formula & system & theory & remark & result \\
\hline
amorphous HfO2 with 6.7 OH groups/nm² & surface Hf atom (bonded to 6 O, and to I of the adsorbate; 3.1 Å below the adsorbate-free surface's top heavy atom) beside intact adsorbed TiI4, adsorbate coverage of 0.84 per nm² & PBEsol ΔSCF on r²SCAN+rVV10 geometries & its lab check passed, but had no case like this; one small patch, and a learned potential made the glass; its calibration, in a metal, may not carry over; less sure for a transition metal in a compound & binding energy E_b of the hafnium 4f7/2 level with respect to the vacuum level of the surface without adsorbates (calibrated to one measured line) 20.48 eV \\
gaseous ZrCl2(OEt) & name: dichloro(ethoxo)zirconium & G0W0@ωB97X-D3(BJ)//ωB97X-D3(BJ) & not checked against measurements & binding energy of occupied level 7, counted from the highest, with levels of like energy grouped 12.9 eV; binding energy of occupied level 8, counted from the highest, with levels of like energy grouped 14.1 eV; binding energy of occupied level 9, counted from the highest, with levels of like energy grouped 15.1 eV; binding energy of occupied level 10, counted from the highest, with levels of like energy grouped 16.5 eV; binding energy of occupied level 11, counted from the highest, with levels of like energy grouped 16.8 eV; binding energy of occupied level 12, counted from the highest, with levels of like energy grouped 20.9 eV \\